cubic perovskite LiO3Ta
functional: HSE06@PBE
calculated electronic band gap: 4.1 eV
lab value: LiO3Ta (R3c): band gap 4.7 eV

cubic perovskite MgO3Sn
functional: PBEsol0
calculated electronic band gap: 3.0 eV
lab value: MgO3Sn (phase not stated): optical gap 3.38 eV (film, direct allowed, spray-deposited from 1:1 Mg:Sn solution, annealed at 500 C, Tauc plot)

monoclinic CO4Si (space group P21), (010) biaxial strain, ε = +1.6%
functional: PBE0@PBE
calculated electronic band gap: 9.3 eV

Zn2SeTe (space group P3m1)
functional: DFT-LDA
calculated electronic band gap: 0.5 eV
lab value: ZnSe0.5Te0.5 (alloy, F-43m): band gap 2.12 eV

LaAlO3 (space group I4/mcm), +4.5% shear strain between [110] and [001]
functional: GGA-PBEsol
calculated electronic band gap: 3.6 eV
lab value: unstrained LaAlO3 (amorphous): band gap 5.6 eV

rhombohedral C2SiTi (space group R3m), (0001) biaxial strain, ε = +1.5%
functional: B3LYP
calculated electronic band gap: 2.6 eV

rhombohedral ordered Na0.5Li0.5Cl0.5Br0.5 (space group R3m), at 1 GPa
functional: HSE06@PBE
calculated electronic band gap: 5.7 eV

orthorhombic ordered Cd0.75Hg0.25Se0.5Te0.5 (space group Pmm2), -3% equibiaxial strain in (001), other strain components zero
functional: B3PW91
calculated electronic band gap: 1.4 eV

tetragonal ordered Mg0.5Zn0.5Cl2 (space group P-4m2)
functional: r2SCAN+D3(BJ)
calculated electronic band gap: 4.8 eV

Cd2SeSO8 (space group Pm), +1% biaxial strain in the (001) plane
functional: HSE06@PBE
calculated electronic band gap: 4.0 eV

LiScS2 (space group R-3m), -2% biaxial strain in the (0001) plane
functional: HSE06 hybrid DFT
calculated electronic band gap: 2.2 eV

cubic AgLi2Sb (space group F-43m)
functional: GGA-PBE
remark: doubtful: the gap is so narrow that the bands may be crossed or inverted
calculated electronic band gap: 0.1 eV

pyrite-type CdSe2
functional: HSE06@PBE
calculated electronic band gap: 1.5 eV

cubic FNSn (space group F-43m)
functional: GW (G₀W₀@LDA)
calculated electronic band gap: 1.0 eV

trigonal C5Si3Ti2 (space group P3m1)
functional: HSE03
calculated electronic band gap: 1.5 eV

tetragonal ordered SnTe0.5S0.5 (space group P4/mmm), cell parameters taken from Pb2TeS
functional: TPSS
calculated electronic band gap: 0.0 eV

orthorhombic O4TiV (space group Cmmm), (100) biaxial strain, ε = -2.4%
functional: r2SCAN meta-GGA
calculated electronic band gap: 0.0 eV

tetragonal CdO2Sn (space group P4/nmm)
functional: DFT-LDA
calculated electronic band gap: 0.8 eV

monoclinic ordered Cd0.5Zn0.5O (space group Cm), +1.5% equibiaxial strain in (001), other strain components zero
functional: GGA-PBE
remark: doubtful: the gap is so narrow that the bands may be crossed or inverted
calculated electronic band gap: 0.1 eV

rhombohedral AuK5Sb2 (space group R-3m)
functional: GGA-PBEsol
calculated electronic band gap: 0.7 eV

zinc-blende InP (space group F-43m)
functional: GLLB-SC
calculated electronic band gap: 1.5 eV
lab value: band gap 1.35 eV (sphalerite, at Γ)

monoclinic ordered Mg0.25Cd0.25Zn0.5O (space group Pm)
functional: HSE06@PBE
calculated electronic band gap: 2.4 eV

rhombohedral AlAsBN (space group R3m)
functional: PBE0@PBE
calculated electronic band gap: 1.5 eV

rhombohedral ordered Mg0.5Zn0.5Se (space group R3m)
functional: LAK
calculated electronic band gap: 2.5 eV